{"formula": "wurtzite CdTe", "sg": "No. 186", "measured": "density 5.9 g/cm³ (wurtzite, 300 K), a = 4.57, c = 7.47 Å (hexagonal)", "xc": "DFT (r2SCAN)", "density [g/cm³]": 5.634, "mean nearest-neighbor separation [Å]": 2.841, "cell parameter a [Å]": 4.635, "c [Å]": 7.603, "mean Te-site bond distance (CN = 4) [Å]": 2.843}
{"formula": "Zr₂SnBaO₆", "sg": "No. 38", "xc": "DFT (PBE)", "density [g/cm³]": 5.876, "mean nearest-neighbor separation [Å]": 2.150, "cell parameter a [Å]": 8.383, "length of lattice vector b [Å]": 5.948, "c [Å]": 6.059, "mean distance between the Sn site and its first-shell neighbors [Å]": 2.168}
{"formula": "IrCo₃Si₄", "sg": "No. 146", "xc": "DFT (r2SCAN)", "density [g/cm³]": 8.823, "mean nearest-neighbor separation [Å]": 2.324, "cell parameter a [Å]": 6.343, "c [Å]": 7.800, "mean Ir-site bond distance (CN = 13) [Å]": 2.600}
{"formula": "NbPtS2Se2", "sg": "P3m1", "xc": "PBE+D3(BJ)", "density [g/cm³]": 6.991, "mean nearest-neighbor separation [Å]": 2.496, "cell parameter a [Å]": 3.512, "c [Å]": 11.34, "mean Nb-site bond distance (CN = 6) [Å]": 2.506}
{"formula": "Cu₄WTi", "sg": "No. 216", "xc": "DFT (PBE)", "density [g/cm³]": 10.08, "mean nearest-neighbor separation [Å]": 2.557, "cell parameter a [Å]": 6.841, "mean Cu-site bond distance (CN = 6) [Å]": 2.419}
{"formula": "cubic NbSrO₃", "case": "biaxially strained by -1.5% in the (110) plane", "xc": "DFT (PBEsol)", "density [g/cm³]": 5.943, "mean nearest-neighbor separation [Å]": 2.155, "min. O–1NN distance [Å]": 1.979, "maximum first-shell bond length around oxygen [Å]": 2.009, "out-of-plane strain normal to (110) [%]": 1.387}
{"formula": "GaAuO₂", "sg": "No. 156", "xc": "DFT (PBE)", "density [g/cm³]": 8.906, "mean nearest-neighbor separation [Å]": 1.979, "cell parameter a [Å]": 3.147, "c [Å]": 6.492, "mean Au-site bond distance (CN = 4) [Å]": 2.398}
{"formula": "Be₅Hg₂S₆Te", "sg": "No. 160", "xc": "DFT (PBEsol)", "density [g/cm³]": 5.014, "mean nearest-neighbor separation [Å]": 2.188, "cell parameter a [Å]": 3.668, "c [Å]": 65.32, "mean Be-site bond distance (CN = 4) [Å]": 2.211}
{"formula": "PbK₄P₂", "sg": "No. 166", "xc": "DFT (PBEsol)", "density [g/cm³]": 2.728, "mean nearest-neighbor separation [Å]": 3.032, "cell parameter a [Å]": 5.598, "c [Å]": 28.63, "mean Pb-site bond distance (CN = 2) [Å]": 2.641}
{"formula": "NaLiSO", "sg": "P3m1", "xc": "DFT (PBE)", "density [g/cm³]": 1.903, "mean nearest-neighbor separation [Å]": 2.030, "cell parameter a [Å]": 4.042, "c [Å]": 9.620, "mean distance between the Na site and its first-shell neighbors [Å]": 2.821}
{"formula": "CrS₂", "sg": "No. 227", "case": "biaxially strained by -3% in the (001) plane", "xc": "DFT (PBEsol)", "density [g/cm³]": 3.972, "mean nearest-neighbor separation [Å]": 2.300, "min. S–1NN distance [Å]": 2.300, "maximum first-shell bond length around sulfur [Å]": 2.324, "out-of-plane strain normal to (001) [%]": 2.661}
{"formula": "SnZrTe₄", "sg": "No. 164", "xc": "PBE+D3(BJ)", "density [g/cm³]": 6.670, "mean nearest-neighbor separation [Å]": 2.923, "cell parameter a [Å]": 3.999, "c [Å]": 12.95, "mean Te-site bond distance (CN = 3) [Å]": 2.923}
{"formula": "Ga₄NPAs₂", "sg": "No. 39", "xc": "DFT (PBEsol)", "density [g/cm³]": 5.291, "mean nearest-neighbor separation [Å]": 2.149, "cell parameter a [Å]": 7.539, "length of lattice vector b [Å]": 7.537, "c [Å]": 10.46}
{"formula": "AlTi", "sg": "No. 25", "measured": "AlTi (P4/mmm): density 3.8 g/cm³ (stoichiometric binary)", "xc": "DFT (PBE)", "density [g/cm³]": 3.759, "mean nearest-neighbor separation [Å]": 2.808, "cell parameter a [Å]": 2.902, "length of lattice vector b [Å]": 3.813, "c [Å]": 8.965}
{"formula": "CoYTeSe", "sg": "No. 156", "xc": "DFT-LDA", "density [g/cm³]": 7.517, "mean nearest-neighbor separation [Å]": 2.574, "cell parameter a [Å]": 3.755, "c [Å]": 6.413, "mean Y-site bond distance (CN = 7) [Å]": 2.939}
{"formula": "Cd₂KRbF₆", "sg": "No. 123", "xc": "DFT (PBEsol)", "density [g/cm³]": 4.538, "mean nearest-neighbor separation [Å]": 2.375, "cell parameter a [Å]": 4.393, "c [Å]": 8.785, "mean Cd-site bond distance (CN = 6) [Å]": 2.197}
{"formula": "Gd2Mo2O7", "sg": "Fd-3m", "case": "+0.5% uniaxial strain along [001]", "xc": "DFT (PBEsol)", "density [g/cm³]": 7.523, "mean nearest-neighbor separation [Å]": 2.077, "min. Mo–1NN distance [Å]": 2.020, "maximum first-shell bond length around molybdenum [Å]": 2.020, "mean transverse strain ε_trans [%]": -0.145}
{"formula": "AgScOS", "sg": "No. 119", "xc": "DFT (PBE)", "density [g/cm³]": 5.074, "mean nearest-neighbor separation [Å]": 2.346, "cell parameter a [Å]": 5.052, "c [Å]": 10.30, "mean distance between the Sc site and its first-shell neighbors [Å]": 2.425}
{"formula": "MgRu", "sg": "No. 123", "xc": "DFT (PBEsol)", "density [g/cm³]": 6.903, "mean nearest-neighbor separation [Å]": 2.698, "cell parameter a [Å]": 2.698, "c [Å]": 4.144, "mean Ru-site bond distance (CN = 14) [Å]": 2.925}
{"formula": "YGa₄InN₆", "sg": "No. 156", "xc": "DFT (PBEsol)", "density [g/cm³]": 6.012, "mean nearest-neighbor separation [Å]": 1.982, "cell parameter a [Å]": 3.325, "c [Å]": 16.34, "mean Y-site bond distance (CN = 4) [Å]": 2.173}
{"formula": "Li₃Ge", "sg": "No. 225", "xc": "DFT (PBEsol)", "density [g/cm³]": 2.657}
{"formula": "pyrochlore Zr₂Lu₂O₇", "sg": "No. 227", "xc": "DFT (PBEsol)", "density [g/cm³]": 7.696, "mean nearest-neighbor separation [Å]": 2.119, "cell parameter a [Å]": 10.36, "mean Zr-site bond distance (CN = 6) [Å]": 2.072}
{"formula": "Al4C2Ge", "sg": "R3m", "xc": "DFT (PBE)", "density [g/cm³]": 3.325, "mean nearest-neighbor separation [Å]": 2.138, "cell parameter a [Å]": 3.230, "c [Å]": 33.92, "mean distance between the Ge site and its first-shell neighbors [Å]": 2.575}
{"formula": "Ta3WNbC5", "sg": "Imm2", "xc": "DFT (PBEsol)", "density [g/cm³]": 13.49, "mean nearest-neighbor separation [Å]": 2.204, "cell parameter a [Å]": 3.128, "length of lattice vector b [Å]": 4.419, "c [Å]": 15.66, "mean Nb-site bond distance (CN = 6) [Å]": 2.225}